Relaxed structures from a DFT study of S on O's site next to interstitial F in SiO2 (P3221)

They can include metastable forms and reference structures, such as a clean host or a free molecule. Learned potentials proposed many of the starting structures, and made any amorphous part.

A periodic cell (FO95SSi48, charge +1), relaxed in HSE06:
145
Lattice="-12.4556 4.3147 0 -2.4911 -12.9442 0 7.4733 4.3147 10.9336" pbc="T T T"
Si -8.687 -6.348 0.005
Si -1.179 -2.052 0.024
Si -6.177 -10.776 0.132
Si -6.194 -2.027 0.1
O -12.224 -5.968 0.611
O -4.743 -10.409 0.733
O -2.257 -6.194 0.673
O -7.247 -6.149 0.683
O -9.719 -1.8 0.703
O -12.2 2.526 0.71
O -7.166 2.506 0.661
O -4.75 -1.77 0.756
O -2.23 -11.113 1.059
O -4.767 -6.888 1.089
O -9.768 -6.802 1.096
O -12.207 -2.514 1.119
O -2.247 -2.505 1.144
O -9.683 1.848 1.108
O -7.246 -2.488 1.231
O -4.727 1.653 1.241
Si -11.218 -6.525 1.741
Si -3.631 -10.873 1.811
Si -6.176 -6.594 1.816
Si -1.18 -6.571 1.813
Si -11.12 2.057 1.81
Si -8.708 -2.251 1.873
Si -3.668 -2.243 1.854
Si -6.181 2.016 1.855
O -11.797 -7.902 2.329
O -6.679 -7.939 2.538
O -11.58 0.667 2.48
O -6.763 0.689 2.541
O -1.644 0.701 2.486
O -1.624 -7.92 2.567
O -9.218 -3.618 2.559
O -4.145 -3.607 2.561
O -3.492 -9.732 2.935
O -11.064 -5.464 2.934
O -6.017 -5.418 2.904
O -1.089 -5.356 2.875
O -6.037 3.193 2.947
O -8.633 -1.095 2.998
O -3.535 -1.078 2.959
O 1.447 -1.144 2.978
Si -5.093 -4.327 3.648
Si -0.082 -4.319 3.588
Si -2.589 0.042 3.614
Si -10.066 4.34 3.559
Si -7.601 -8.64 3.662
Si -2.567 -8.633 3.661
Si -10.135 -4.368 3.654
Si -7.658 -0.013 3.681
O -0.935 -3.163 4.334
O -3.513 1.143 4.333
O -8.548 -7.552 4.372
O -3.514 -7.542 4.367
O -11.142 -3.345 4.382
O -6.049 -3.245 4.362
O -8.551 1.103 4.435
O 1.482 1.069 4.382
O -8.941 3.719 4.542
O 0.842 -5.112 4.649
O -1.623 -0.634 4.71
O -1.647 -9.343 4.776
O -9.187 -5.046 4.765
O -4.16 -5.03 4.762
O -6.69 -0.721 4.754
O -4.16 3.634 4.777
Si 1.255 -6.456 5.435
Si -1.174 -1.994 5.415
Si -8.517 2.413 5.365
Si -8.681 -6.393 5.486
Si -3.696 -6.394 5.48
Si -6.188 -2.076 5.461
Si 1.326 2.241 5.483
Si -3.638 2.28 5.471
O -9.753 -1.905 6.103
O -7.09 2.613 6.065
O -7.262 -6.098 6.184
O -4.769 -1.783 6.16
O 0.233 -1.625 6.168
O 2.741 2.517 6.197
O -2.205 2.551 6.155
O -2.298 -6.135 6.253
O -2.26 -2.433 6.516
O -4.783 -6.869 6.564
O 0.205 -6.802 6.627
O -7.245 -2.532 6.593
O 2.84 -2.099 6.551
O -4.673 1.798 6.616
O 0.26 1.774 6.605
O -7.241 6.088 6.624
F -0.273 -4.131 6.711
Si 1.406 -1.903 7.186
Si -1.241 -6.683 7.329
Si -6.185 -6.565 7.29
Si -8.683 -2.267 7.255
Si -3.681 -2.235 7.254
Si -1.177 2.039 7.287
Si -6.119 2.098 7.256
Si 3.799 2.075 7.325
S 0.989 -4.04 7.697
O -4.111 -3.626 7.947
O -6.711 0.749 7.908
O -1.694 0.659 7.938
O -1.685 -8.085 7.965
O -4.178 5.029 8.014
O 3.314 -7.898 8.052
O 3.281 0.734 8.065
O 3.843 -5.331 8.285
O -6.004 -5.401 8.391
O -3.564 -1.109 8.402
O -6.034 3.224 8.404
O 3.932 3.244 8.425
O 1.407 -1.042 8.512
O -1.072 3.136 8.467
O -1.171 -5.643 8.607
Si -7.637 0.041 9.02
Si 2.382 -8.615 9.149
Si -5.047 -4.304 9.077
Si -2.618 0.001 9.083
Si -5.103 4.325 9.126
Si -0.138 4.259 9.139
Si 2.382 0.069 9.219
Si -0.351 -4.543 9.406
O 3.859 -3.185 9.739
O -5.976 -3.193 9.781
O -1.137 -3.241 9.829
O -3.533 1.105 9.81
O -6.047 5.415 9.845
O -1.044 5.42 9.79
O 1.428 -7.518 9.862
O 1.408 1.123 9.922
O -6.719 -0.689 10.119
O -4.091 -4.995 10.184
O -1.649 -0.695 10.178
O -4.16 3.623 10.229
O 3.31 -0.675 10.293
O 0.786 3.633 10.302
O 5.804 3.631 10.259
O 0.686 -5.063 10.48
Si 3.78 -2.083 10.926
Si -6.166 -2.01 10.856
Si -3.67 2.26 10.929
Si -1.145 6.583 10.907

A periodic cell (FO95SSi48, net moment 1 μB), relaxed in HSE06:
145
Lattice="-12.4556 4.3147 0 -2.4911 -12.9442 0 7.4733 4.3147 10.9336" pbc="T T T"
Si -6.165 -10.754 0.044
Si -13.725 -6.384 0.015
Si -3.687 -6.357 0.006
Si -11.13 -2.043 0.014
Si -1.147 -2.039 0.009
Si -8.812 2.265 0.125
O -12.246 -6.156 0.616
O -7.288 -6.222 0.641
O -2.276 -6.107 0.743
O -9.717 -1.774 0.743
O -4.717 -1.651 0.693
O -7.314 2.536 0.676
O -4.792 -10.528 0.847
O -12.206 2.512 0.769
O -9.786 -6.966 1.028
O -4.768 -6.85 1.093
O -12.227 -2.485 1.111
O -7.179 -2.462 1.088
O -2.264 -2.491 1.084
O -4.834 1.724 1.057
O -2.257 -11.121 1.214
O -9.737 1.818 1.369
Si -11.189 -6.615 1.743
Si -6.205 -6.604 1.773
Si -1.192 -6.592 1.837
Si -8.605 -2.275 1.799
Si -3.681 -2.215 1.795
Si -6.237 2.042 1.779
Si -3.68 -10.935 1.935
Si -11.211 2.074 1.957
O -8.988 -3.735 2.37
O -4.235 -3.59 2.427
O -6.637 -7.961 2.522
O -1.659 -7.988 2.503
O -11.742 -7.91 2.52
O -6.741 0.691 2.498
O 0.718 -3.602 2.626
O -1.592 0.632 2.666
O -10.977 -5.416 2.805
O -6.11 -5.395 2.838
O -6.04 3.193 2.891
O -3.556 -9.76 3.03
O -1.066 -5.482 3.003
O -8.512 -1.183 2.988
O -3.519 -1.125 2.97
O 1.33 -1.073 3.066
Si -9.98 -4.349 3.478
Si -5.166 -4.296 3.541
Si -7.586 -8.667 3.615
Si -2.58 -8.644 3.656
Si -0.166 -4.365 3.733
Si -2.584 -0.061 3.734
Si -7.606 -0.024 3.655
Si -10.11 4.328 3.686
O -10.821 -3.099 4.059
O -8.523 -7.557 4.309
O -3.517 -7.515 4.313
O -6.092 -3.204 4.279
O -8.544 1.059 4.392
O -3.522 1.059 4.409
O -1.133 -3.326 4.489
O 1.444 1.088 4.474
O -4.224 -5.003 4.641
O -9.149 -5.035 4.674
O -9.074 3.623 4.701
O -4.173 3.578 4.736
O -1.625 -9.314 4.774
O 0.839 -5.032 4.81
O -6.616 -0.681 4.75
O -1.718 -0.794 4.877
Si 1.507 -6.403 5.31
Si -8.656 -6.385 5.404
Si -3.72 -6.334 5.381
Si -6.137 -2.065 5.422
Si -3.665 2.247 5.487
Si -8.622 2.274 5.453
Si 1.31 2.284 5.541
Si -1.233 -2.153 5.592
O -7.245 -6.099 6.12
O -2.305 -6.016 6.103
O -4.68 -1.862 6.071
O -9.555 -1.756 6.051
O -7.188 2.513 6.144
O -2.247 2.545 6.193
O 0.208 -1.894 6.258
O 2.736 2.531 6.25
O -4.776 -6.809 6.506
O -7.224 6.105 6.524
O -7.14 -2.513 6.605
O 2.765 -2.407 6.596
O -4.715 1.806 6.625
S 0.365 -7.522 6.652
O -2.276 -2.597 6.744
O 0.237 1.897 6.676
Si -6.186 -6.56 7.246
Si -8.584 -2.237 7.259
Si -3.742 -2.241 7.329
Si 1.361 -2.189 7.34
Si 3.857 2.049 7.309
Si -6.151 2.071 7.299
Si -1.216 2.078 7.344
Si -1.872 -6.268 7.632
O -9.096 -3.587 7.972
O -6.631 0.713 8.017
O -1.664 0.678 7.995
O 3.409 0.675 8.009
O -4.16 5.012 7.952
O -2.011 -7.798 8.11
O -0.581 -5.469 8.157
O -4.335 -3.475 8.152
O 1.068 -3.524 8.173
O -3.649 -0.985 8.329
O -6.076 -5.416 8.371
O 3.934 -5.378 8.362
O 1.427 -0.963 8.382
O -6.039 3.24 8.407
F -3.011 -5.557 8.471
O -1.182 3.177 8.526
O 4.06 3.156 8.458
Si 2.467 -8.623 9.109
Si 0.064 -4.339 9.113
Si -7.596 0.025 9.109
Si -2.624 -0.014 9.091
Si 2.416 0.064 9.121
Si -5.069 4.327 9.098
Si -5.242 -4.309 9.19
Si -0.325 4.332 9.244
O 1.506 -7.554 9.833
O -1.051 -3.368 9.761
O 3.931 -3.171 9.797
O 1.526 1.225 9.788
O -5.98 5.436 9.828
O -6.263 -3.249 9.854
O -3.493 1.088 9.871
O -1.312 5.323 10.04
O -1.713 -0.84 10.132
O -4.126 3.617 10.197
O 0.775 3.705 10.241
O 5.916 3.659 10.227
O 0.895 -5.042 10.295
O -6.722 -0.692 10.257
O 3.291 -0.669 10.26
O -4.456 -5.018 10.421
Si -1.229 -2.191 10.858
Si 1.345 2.361 10.915

A periodic cell (FO95SSi48, charge -1), relaxed in HSE06:
145
Lattice="-12.4556 4.3147 0 -2.4911 -12.9442 0 7.4733 4.3147 10.9336" pbc="T T T"
Si -6.159 -10.707 0.019
Si -3.662 -6.382 0.016
Si -8.659 -6.339 0.035
Si -6.144 -2.06 0.047
Si -8.732 2.231 0.115
O -12.232 -6.153 0.637
O -4.751 -10.418 0.749
O -9.668 -1.795 0.719
O -4.717 -1.724 0.71
O -12.177 2.522 0.731
O -7.244 2.5 0.687
O -2.254 -6.124 0.75
O -7.264 -6.037 0.777
O -2.257 -11.196 1.074
O -9.751 -6.845 1.117
O -4.768 -6.822 1.101
O -2.23 -2.47 1.08
O -12.185 -2.441 1.099
O -4.751 1.784 1.128
O -7.164 -2.571 1.183
O -9.698 1.889 1.363
Si -3.653 -10.91 1.816
Si -11.188 -6.562 1.794
Si -1.144 -6.564 1.84
Si -6.17 -6.548 1.84
Si -8.607 -2.286 1.837
Si -3.645 -2.223 1.805
Si -6.18 2.056 1.814
Si -11.183 2.11 1.932
O -1.564 -7.969 2.51
O -6.647 -7.924 2.526
O -9.069 -3.691 2.468
O -4.16 -3.597 2.467
O -6.66 0.705 2.548
O -1.638 0.678 2.544
O -11.702 -7.886 2.556
O 0.772 -3.569 2.614
O -3.464 -9.758 2.918
O -11.063 -5.36 2.861
O -6.045 3.231 2.915
O -6.013 -5.401 2.959
O -1.037 -5.421 2.97
O -8.487 -1.132 2.962
O -3.504 -1.108 2.962
O 1.323 -1.02 3.028
Si -7.592 -8.623 3.629
Si -2.56 -8.619 3.605
Si -10.09 -4.284 3.569
Si -5.073 -4.273 3.615
Si -0.134 -4.317 3.722
Si -7.578 -0.005 3.67
Si -2.568 -0.005 3.669
Si -10.125 4.363 3.692
O -3.567 -7.486 4.142
O -10.939 -3.056 4.142
O -8.527 -7.512 4.321
O -6.003 -3.17 4.33
O -1.108 -3.237 4.423
O -8.512 1.098 4.383
O -3.505 1.105 4.365
O 1.419 1.141 4.44
O -9.24 -5.011 4.733
O -4.114 -4.953 4.708
O -9.142 3.63 4.742
O -4.176 3.611 4.744
O -1.699 -9.285 4.793
O 0.826 -4.969 4.831
O -6.62 -0.672 4.785
O -1.643 -0.696 4.793
Si -3.696 -6.387 5.322
Si -8.707 -6.358 5.434
Si 1.383 -6.372 5.433
Si -1.176 -2.058 5.52
Si -6.121 -2.04 5.476
Si -8.639 2.285 5.469
Si -3.672 2.267 5.471
Si 1.284 2.321 5.536
O -2.246 -6.235 5.988
O -9.552 -1.794 5.988
O -7.312 -6.052 6.164
O -4.684 -1.79 6.158
O 0.269 -1.814 6.186
O -2.268 2.547 6.207
O 2.713 2.527 6.235
O -7.212 2.566 6.167
O -4.872 -6.907 6.3
O -7.267 6.071 6.536
O -7.146 -2.514 6.624
O 2.772 -2.463 6.613
O -4.745 1.794 6.577
O -2.218 -2.461 6.679
O 0.219 1.889 6.668
S 0.323 -7.282 6.906
Si -6.171 -6.575 7.181
Si -8.623 -2.24 7.226
Si -3.668 -2.223 7.336
Si 1.343 -2.232 7.316
Si -6.158 2.083 7.291
Si -1.228 2.067 7.346
Si 3.811 2.055 7.309
Si -1.749 -6.45 7.54
O -4.153 5.013 7.923
O -9.111 -3.583 7.972
O -1.679 0.65 7.969
O -6.658 0.725 7.993
O 3.34 0.683 8.007
F -3.241 -6.001 8.136
O -4.147 -3.554 8.074
O 0.932 -3.582 8.066
O -1.895 -7.954 8.19
O -5.965 -5.441 8.302
O 3.905 -5.371 8.329
O -1.046 -5.251 8.38
O 1.437 -1.053 8.414
O -3.596 -1.049 8.438
O -5.994 3.224 8.42
O 4.037 3.149 8.464
O -1.202 3.131 8.556
Si 2.437 -8.613 9.097
Si -5.074 -4.371 9.104
Si -0.059 -4.28 9.128
Si -7.596 -0.006 9.083
Si -2.613 0.018 9.125
Si 2.408 0.009 9.129
Si -5.041 4.341 9.089
Si -0.297 4.257 9.284
O -6.079 -3.291 9.779
O 3.95 -3.231 9.844
O -3.517 1.154 9.814
O -5.971 5.438 9.812
O 1.499 -7.584 9.897
O -0.957 -3.153 9.859
O 1.492 1.112 9.856
O -1.27 5.239 10.11
O 0.835 -5.036 10.24
O -6.668 -0.755 10.165
O 3.35 -0.706 10.225
O -4.083 3.672 10.204
O 5.922 3.658 10.19
O -4.283 -5.057 10.335
O -1.694 -0.671 10.256
O 0.73 3.583 10.329
Si -6.185 -2.12 10.872
Si -3.621 2.311 10.931
Si 6.344 2.291 10.917

A periodic cell (FO95SSi48, charge +1), relaxed in DD-r2SCAN (41.7% exact exchange):
145
Lattice="-12.2604 4.2471 0 -2.4521 -12.7414 0 7.3562 4.2471 10.7833" pbc="T T T"
Si -1.153 -1.999 0.025
Si -6.072 -10.589 0.124
Si -6.079 -1.969 0.095
O -7.087 -6.062 0.626
O -2.173 -6.097 0.624
O -11.985 -5.892 0.569
O -7.014 2.462 0.618
O -4.63 -10.245 0.684
O -9.523 -1.767 0.653
O -4.626 -1.741 0.71
O -11.968 2.5 0.659
O -2.154 -10.945 1.077
O -4.644 -6.786 1.11
O -9.564 -6.714 1.11
O -11.968 -2.484 1.139
O -9.494 1.813 1.119
O -2.163 -2.479 1.17
O -7.089 -2.445 1.241
O -4.614 1.614 1.248
Si -11.023 -6.464 1.712
Si -3.568 -10.733 1.783
Si -6.07 -6.522 1.785
Si -1.148 -6.502 1.786
Si -8.559 -2.241 1.839
Si -3.597 -2.241 1.831
Si -6.075 1.95 1.823
Si -10.938 2.006 1.778
O -11.619 -7.836 2.26
O -11.436 0.621 2.397
O -1.655 0.641 2.403
O -6.6 -7.867 2.458
O -1.627 -7.856 2.481
O -9.089 -3.612 2.468
O -4.109 -3.605 2.48
O -6.679 0.623 2.46
O -3.467 -9.636 2.938
O -10.908 -5.436 2.923
O -5.961 -5.381 2.898
O -1.091 -5.329 2.88
O -5.97 3.089 2.941
O 1.405 -1.165 2.967
O -8.527 -1.123 2.987
O -3.501 -1.118 2.966
Si -0.101 -4.26 3.536
Si -9.937 4.273 3.506
Si -7.508 -8.517 3.606
Si -2.561 -8.504 3.605
Si -9.994 -4.313 3.588
Si -5.051 -4.265 3.593
Si -7.571 -0.015 3.624
Si -2.572 0.03 3.563
O -3.494 -7.382 4.249
O -3.48 1.149 4.245
O -8.441 -7.408 4.273
O -10.988 -3.265 4.266
O -5.987 -3.152 4.253
O -0.943 -3.098 4.253
O -8.443 1.135 4.319
O 1.419 1.107 4.257
O -8.842 3.713 4.537
O 0.842 -4.995 4.604
O -9.056 -4.933 4.723
O -4.135 -4.914 4.736
O -6.621 -0.668 4.728
O -1.599 -0.588 4.669
O -4.111 3.607 4.739
O -1.653 -9.147 4.755
Si 1.259 -6.348 5.343
Si -1.136 -1.945 5.342
Si -8.372 2.397 5.293
Si -8.53 -6.279 5.403
Si -3.632 -6.278 5.396
Si -6.082 -2.022 5.379
Si 1.312 2.228 5.399
Si -3.566 2.259 5.395
O -6.931 2.567 5.942
O -9.549 -1.898 5.977
O -4.65 -1.75 6.025
O 0.288 -1.614 6.047
O -2.125 2.51 6.037
O -7.097 -6.011 6.052
O -2.219 -6.045 6.116
O 2.743 2.471 6.062
O -4.658 -6.78 6.508
O 0.244 -6.707 6.546
O -7.079 -2.502 6.538
O -2.181 -2.378 6.466
O 2.854 -2.087 6.511
O 0.302 1.731 6.541
F -0.291 -4.085 6.618
O -4.556 1.768 6.56
O -7.08 5.995 6.564
Si -3.616 -2.215 7.149
Si 1.412 -1.899 7.098
Si -1.207 -6.601 7.212
Si -6.074 -6.494 7.184
Si -8.528 -2.267 7.154
Si -6.013 2.041 7.153
Si -1.143 1.979 7.184
Si 3.75 2.019 7.216
S 0.969 -4.015 7.575
O -1.676 -7.992 7.82
O -4.073 -3.605 7.795
O -1.688 0.607 7.792
O -6.626 0.695 7.76
O 3.247 -7.832 7.904
O 3.211 0.679 7.912
O -4.141 4.901 7.861
O 3.764 -5.296 8.204
O -5.932 -5.362 8.306
O -3.545 -1.123 8.317
O -5.975 3.134 8.319
O 3.835 3.155 8.338
O 1.367 -1.06 8.423
O -1.067 3.044 8.379
O -1.165 -5.584 8.492
Si -4.993 -4.242 8.944
Si -7.538 0.035 8.894
Si 2.311 -8.484 9.02
Si -2.606 0 8.954
Si -0.154 4.191 9.008
Si -5.057 4.255 8.998
Si 2.324 0.068 9.089
Si -0.371 -4.474 9.278
O -5.913 -3.116 9.607
O 3.775 -3.105 9.572
O -3.504 1.127 9.635
O -1.051 5.363 9.617
O 1.377 -7.355 9.678
O -1.145 -3.166 9.651
O 1.368 1.147 9.747
O -5.98 5.373 9.67
O -6.627 -0.642 10.016
O -4.041 -4.881 10.066
O -1.65 -0.651 10.068
O -4.127 3.605 10.125
O 3.243 -0.63 10.184
O 0.765 3.622 10.188
O 5.671 3.611 10.162
O 0.647 -4.954 10.371
Si -6.058 -1.966 10.706
Si -1.181 -1.99 10.778
Si 3.736 -2.034 10.773
Si -3.603 2.246 10.777
Si -1.117 6.495 10.751

A periodic cell (FO95SSi48, net moment 1 μB), relaxed in DD-r2SCAN (41.7% exact exchange):
145
Lattice="-12.2604 4.2471 0 -2.4521 -12.7414 0 7.3562 4.2471 10.7833" pbc="T T T"
Si -6.042 -10.561 0.039
Si -13.492 -6.26 0.006
Si -3.611 -6.235 0.012
Si -10.937 -1.988 0.006
Si -1.118 -1.996 0.011
Si -8.666 2.252 0.11
O -12.003 -6.054 0.553
O -7.12 -6.116 0.592
O -4.59 -1.62 0.643
O -7.154 2.491 0.601
O -2.185 -6.013 0.699
O -9.506 -1.75 0.68
O -11.964 2.46 0.719
O -4.651 -10.36 0.787
O -9.583 -6.855 1.045
O -4.642 -6.742 1.124
O -2.18 -2.466 1.115
O -11.977 -2.448 1.132
O -7.008 -2.424 1.122
O -4.705 1.7 1.078
O -2.159 -10.947 1.232
O -9.532 1.815 1.384
Si -11.002 -6.527 1.707
Si -6.093 -6.522 1.749
Si -6.13 1.993 1.735
Si -1.148 -6.511 1.813
Si -8.452 -2.256 1.773
Si -3.611 -2.201 1.771
Si -3.594 -10.784 1.905
Si -11.016 2.02 1.928
O -8.865 -3.706 2.311
O -6.556 -7.88 2.447
O -1.636 -7.901 2.441
O -11.586 -7.82 2.437
O -4.198 -3.566 2.36
O -6.662 0.647 2.412
O 0.709 -3.592 2.553
O -1.582 0.583 2.587
O -10.835 -5.357 2.791
O -6.042 -5.348 2.839
O -5.986 3.112 2.871
O -3.512 -9.641 3.02
O -1.064 -5.431 2.995
O -8.409 -1.188 2.97
O -3.491 -1.141 2.962
O 1.282 -1.092 3.054
Si -9.856 -4.272 3.428
Si -5.119 -4.222 3.494
Si -7.507 -8.528 3.556
Si -2.557 -8.504 3.606
Si -7.517 -0.012 3.593
Si -9.984 4.269 3.623
Si -0.179 -4.293 3.68
Si -2.568 -0.053 3.677
O -10.678 -3.006 3.962
O -8.427 -7.389 4.194
O -3.479 -7.349 4.207
O -6.033 -3.109 4.187
O -8.437 1.095 4.288
O -3.487 1.093 4.3
O -1.129 -3.223 4.383
O 1.377 1.117 4.356
O -9.046 -4.909 4.649
O -4.187 -4.875 4.618
O -6.537 -0.619 4.705
O -8.956 3.626 4.666
O -4.152 3.566 4.708
O -1.625 -9.122 4.754
O 0.806 -4.914 4.785
O -1.712 -0.73 4.844
Si 1.488 -6.282 5.231
Si -8.518 -6.261 5.322
Si -3.658 -6.209 5.303
Si -6.035 -1.996 5.34
Si -3.603 2.241 5.407
Si -8.472 2.277 5.369
Si -1.202 -2.088 5.51
Si 1.292 2.263 5.463
O -4.568 -1.81 5.942
O -9.378 -1.735 5.95
O -7.094 -5.999 5.987
O -2.249 -5.907 6.012
O -7.024 2.487 6.012
O 0.246 -1.848 6.136
O -2.176 2.52 6.073
O 2.732 2.463 6.124
O -4.671 -6.713 6.439
O -6.988 -2.453 6.543
O 2.775 -2.35 6.539
O -7.062 5.996 6.469
S 0.383 -7.437 6.559
O -4.6 1.769 6.565
O 0.265 1.856 6.616
O -2.209 -2.555 6.669
Si -6.09 -6.484 7.136
Si -8.44 -2.224 7.165
Si -3.684 -2.227 7.21
Si 1.356 -2.17 7.236
Si -6.047 2.015 7.191
Si -1.196 2.017 7.237
Si 3.81 1.986 7.21
Si -1.859 -6.194 7.533
O -8.948 -3.582 7.835
O -1.679 0.616 7.827
O -4.131 4.885 7.794
O 3.335 0.619 7.875
O -6.566 0.659 7.854
O -2.035 -7.718 7.966
O -4.315 -3.473 7.957
O 1.042 -3.524 8.001
O -0.583 -5.445 8.11
O -6.022 -5.384 8.291
O 3.835 -5.334 8.29
O -3.629 -1.026 8.259
O 1.381 -0.996 8.319
O -5.971 3.139 8.329
F -2.99 -5.488 8.358
O -1.195 3.065 8.449
O 3.977 3.069 8.371
Si 2.411 -8.493 8.984
Si 0.055 -4.274 8.988
Si -5.193 -4.247 9.047
Si -7.51 0.026 8.98
Si -2.616 -0.018 8.959
Si 2.355 0.06 9.007
Si -5.021 4.254 8.968
Si -0.365 4.248 9.125
O -1.043 -3.274 9.586
O 3.845 -3.078 9.629
O 1.476 1.24 9.624
O 1.467 -7.392 9.654
O -6.186 -3.161 9.68
O -3.47 1.113 9.685
O -5.919 5.383 9.651
O -1.345 5.254 9.881
O -1.703 -0.782 10.026
O -6.636 -0.64 10.143
O -4.082 3.604 10.091
O 5.796 3.634 10.131
O 0.733 3.679 10.139
O 0.877 -4.913 10.195
O 3.224 -0.614 10.168
O -4.395 -4.902 10.284
Si -1.189 -2.131 10.704
Si 1.339 2.346 10.769

A periodic cell (FO95SSi48, charge -1), relaxed in DD-r2SCAN (41.7% exact exchange):
145
Lattice="-12.2604 4.2471 0 -2.4521 -12.7414 0 7.3562 4.2471 10.7833" pbc="T T T"
Si -6.039 -10.507 0.025
Si -3.602 -6.273 0.019
Si -8.519 -6.233 0.02
Si -6.039 -2.009 0.028
Si -8.594 2.205 0.1
O -11.993 -6.065 0.571
O -4.6 -1.705 0.65
O -7.098 2.443 0.624
O -4.613 -10.268 0.703
O -7.103 -5.96 0.704
O -2.177 -6.043 0.699
O -9.478 -1.779 0.656
O -11.95 2.473 0.676
O -2.16 -11.024 1.126
O -9.556 -6.748 1.131
O -4.65 -6.734 1.134
O -2.157 -2.453 1.11
O -11.951 -2.42 1.112
O -4.632 1.772 1.149
O -7.012 -2.531 1.184
O -9.512 1.862 1.368
Si -3.577 -10.767 1.808
Si -11.006 -6.485 1.758
Si -6.073 -6.477 1.809
Si -1.115 -6.497 1.811
Si -8.464 -2.277 1.796
Si -3.588 -2.217 1.777
Si -6.081 2 1.778
Si -11.003 2.049 1.894
O -1.559 -7.899 2.441
O -8.943 -3.679 2.389
O -4.139 -3.581 2.399
O -11.552 -7.802 2.479
O -6.585 -7.843 2.458
O 0.737 -3.562 2.53
O -6.579 0.647 2.466
O -1.637 0.621 2.485
O -10.922 -5.309 2.84
O -3.45 -9.641 2.929
O -5.97 -5.354 2.941
O -8.389 -1.152 2.935
O -3.491 -1.128 2.946
O -6.005 3.142 2.901
O -1.048 -5.385 2.958
O 1.267 -1.049 3.009
Si -9.962 -4.215 3.503
Si -7.527 -8.491 3.576
Si -2.545 -8.487 3.56
Si -5.051 -4.206 3.558
Si -7.499 -0.005 3.603
Si -2.571 -0.009 3.619
Si -10.008 4.293 3.631
Si -0.162 -4.256 3.661
O -10.785 -2.961 4.022
O -3.512 -7.319 4.053
O -8.449 -7.358 4.219
O -5.968 -3.082 4.226
O -1.119 -3.153 4.318
O -8.421 1.12 4.266
O -3.492 1.125 4.264
O 1.344 1.155 4.329
O -9.136 -4.891 4.699
O -4.112 -4.839 4.679
O -6.56 -0.618 4.746
O -9.037 3.614 4.71
O -4.164 3.591 4.716
O -1.703 -9.106 4.768
O 0.787 -4.857 4.792
O -1.667 -0.654 4.768
Si -3.644 -6.258 5.25
Si 1.355 -6.263 5.337
Si -8.576 -6.234 5.353
Si -6.039 -1.984 5.391
Si -1.167 -2.015 5.442
Si -3.625 2.25 5.395
Si -8.51 2.265 5.382
Si 1.257 2.291 5.459
O -2.207 -6.082 5.908
O -9.395 -1.778 5.888
O -7.161 -5.956 6.023
O -4.588 -1.754 6.02
O -7.074 2.514 6.041
O 0.283 -1.785 6.071
O 2.7 2.448 6.109
O -2.209 2.507 6.088
O -4.767 -6.83 6.238
O 2.752 -2.439 6.54
O -4.645 1.754 6.523
O -7.11 5.981 6.492
O -7.016 -2.471 6.557
O -2.168 -2.452 6.61
O 0.236 1.838 6.607
S 0.31 -7.222 6.772
Si -6.085 -6.514 7.072
Si -8.498 -2.241 7.128
Si -3.628 -2.22 7.216
Si 1.318 -2.231 7.207
Si -6.073 2.013 7.188
Si -1.219 1.992 7.239
Si 3.753 1.989 7.214
Si -1.738 -6.382 7.439
O -8.99 -3.592 7.828
O -1.7 0.576 7.805
O -6.597 0.654 7.838
O -4.147 4.872 7.758
O 0.875 -3.586 7.899
O -4.16 -3.544 7.895
O 3.272 0.613 7.869
F -3.2 -5.896 8.037
O 0.493 4.846 7.996
O -5.917 -5.429 8.23
O 3.792 -5.342 8.254
O -3.585 -1.091 8.349
O 1.389 -1.096 8.335
O -5.955 3.117 8.342
O -1.003 -5.297 8.371
O 3.922 3.06 8.385
O -1.228 2.998 8.483
Si 2.355 -8.485 8.972
Si -5.044 -4.32 8.972
Si -0.069 -4.229 9.017
Si -7.523 -0.022 8.957
Si -2.615 -0.002 8.986
Si 2.339 -0.006 9.005
Si -5.012 4.256 8.955
Si -0.346 4.162 9.147
O -6.033 -3.229 9.622
O -3.501 1.155 9.632
O -5.92 5.378 9.637
O 1.444 -7.413 9.72
O -0.983 -3.085 9.669
O 3.849 -3.149 9.669
O 1.433 1.126 9.669
O -1.301 5.166 9.938
O -6.604 -0.723 10.062
O 3.26 -0.663 10.136
O -1.699 -0.637 10.133
O -4.055 3.638 10.083
O 5.779 3.627 10.094
O -4.232 -4.95 10.203
O 0.842 -4.882 10.162
O 0.701 3.564 10.201
Si -6.084 -2.08 10.726
Si -3.561 2.281 10.766
Si 6.242 2.262 10.767
